Simulation summary

hexagonal GeO$_{2}$, Cl diffusing interstitially, path: the lowest for long-range travel along one line, charge -1 | PBEsol (remark: not checked against measurements) | migration barrier 0.12 eV
antipolar orthorhombic Pbca Hf$_{0.25}$Zr$_{0.75}$O$_{2}$ with a magnesium cation fraction of 6.25% and a compensating oxygen-vacancy concentration of 3.12% of O sites, stress-free, one quasi-random Zr23Hf7Mg2O62 cell | LDA (remark: not checked against measurements) | energy above the polar orthorhombic phase (Pca2_1) -12.0 meV per formula unit
AlN(0001), with three F for every four top Al atoms, reaction Al(OCH3)2* + F* + CH3OH(g) → Al(OCH3)3* + HF(g) at a top Al atom (originally bonded to 3 N and 3 F), 1.33 nm² cell | ωB97M-V//r2SCAN+rVV10 (remark: not checked against measurements; a state may be metastable; the polar slab has an unscreened field) | reaction energy of the ligand uptake step 0.03 eV
amorphous gallium-zinc oxide (1:1 Ga:Zn), O atom (neighbours Ga at 1.83 Å (which has 4 O), Zn at 1.94 Å (4 O), Zn at 2.01 Å (5 O); 1.5 Å from the defect) at an O vacancy (charge +2; the missing O was bonded to 4 Zn; nearest metals Zn at 1.8 Å, Zn at 2.1 Å, Zn at 2.4 Å, Zn at 2.5 Å and Ga at 3.0 Å) | LAK ΔSCF on r2SCAN geometries (remark: not checked against measurements; a learned potential made the glass; without the cell's charged background, about 0.2 eV higher per unit of positive charge) | ΔE$_{B}$(O 1s) with respect to the pristine-film O average -0.13 eV